SnSe1.481Te0.519 (P-3m1), random alloy by HSE06 → computed min. direct Eg (sampled k-points) 1.63 eV